Simulation summary

At the DFT-PBEsol level, an Ag atom occupying a Ru lattice site in TaMoRu3Pt3 (space group P-6m2) (1 in 9) shows a substitution energy E_sub of 1.04 eV. At the r²SCAN+SOC level, a neutral missing C atom in ordered V2In0.5Al0.5C (space group P-6m2) (32-atom cell, from the pure elements) (remark: doubtful: it includes the strain energy of another functional's geometry) shows a ΔEf of 2.79 eV. At the DFT-r2SCAN level, a neutral Ir antisite on the Cu site in Ir2CuZn5 (space group I4/mmm) (32-atom cell, from the pure elements) (remark: doubtful) shows a ΔEf of 0.04 eV. At the DFT-PBEsol level, Hf4Zr2C3O2 (space group C2) shows a K0 of 206 GPa.